tetragonal RhCuZn2 [P4/mmm] was studied in DFT (r2SCAN), where its formation energy equals -0.30 eV per atom.